Task: estimate the PBEsol (partly with r2SCAN force constants) + T-matrix and Boltzmann transport result for an Er-on-C substitution in 4H-SiC (4H polytype, quasi-cubic (k) C site, charge +3, Er relaxed off the site, like an interstitial beside a vacancy, no free-carrier scattering, averaged over directions) (remark: the same calculation in r2SCAN missed its lab check on dopants that give free carriers; the defect's scattering is probably a little low; from a small supercell, whose images affect the defect strongly; sensitive to a small gap between the defect's levels).
Answer: κL at room temperature with 1 × 10¹⁷ defects/cm³ 418 W m-1 K-1, lattice thermal conductivity κL (300 K, 1e18 defects/cm³) 374 W m-1 K-1, κ_lat(300 K) at a defect concentration of 1×10¹⁹ cm⁻³ 235 W m-1 K-1 and lattice contribution to the thermal conductivity at room temperature with 1 × 10²⁰ defects per cm³ 84.3 W m-1 K-1